Calculated properties

According to r²SCAN on HSE06 geometries, a Pt_Ga center in IGZO (InGaZnO4) (space group P2/m) (Ga and Zn ordered in rows, charge +2, spin 1/2, about C1 symmetry, nucleus: Zn with 4 O at 1.94 to 2.10 Å, 3.51 Å from the atom with the most spin) has a quadrupole coupling eQVzz/h of ⁶⁷Zn of 27.9 MHz and a net spin on the atom (in its Voronoi cell) of 0.014 electrons.
According to HSE06, a F_O center in polar orthorhombic hafnium oxide (space group Pca2_1) (charge 0, spin 1/2, on the O site with 3 Hf at a mean 2.10 Å, about C1 symmetry, nucleus: O with 3 Hf at 2.03 to 2.17 Å, 2.17 Å from the atom with the most spin) (remark: this charge is never the stable one; the electron may be partly the host's own) has an isotropic ¹⁷O hyperfine coupling a of -13.7 MHz, an axial ¹⁷O hyperfine coupling b (A∥ = a + 2b) of -5.43 MHz, a quadrupole coupling eQVzz/h of ¹⁷O of 2.00 MHz, a field-gradient asymmetry η of 0.39, a net spin on the atom (in its Voronoi cell) of 0.071 electrons and a net s spin on the atom (in its PAW sphere) of 0.002 electrons.
At the optB88-vdW//r²SCAN+rVV10 level, HfCl4 adsorbed on hydroxylated m-ZrO2(-111) slab carrying 4.5 bridging OH per nm² (1.33 nm² cell) (remark: not checked against measurements; includes a rearrangement of the surface) shows a molecular adsorption energy (negative if bound) of -3.14 eV.
At the r²SCAN level, a nearest-neighbor H_i–F_i pair in germanium (Ge) (at the measured lattice, charge 0, C3v symmetry) (remark: the structure may be metastable in r2SCAN) shows a bond length H-Ge (the shortest at the defect, 64-site cell, one k-point) of 1.557 Å, a bond length F-Ge (at the defect, 64-site cell, one k-point) of 1.894 Å and a net spin moment of 0 μB.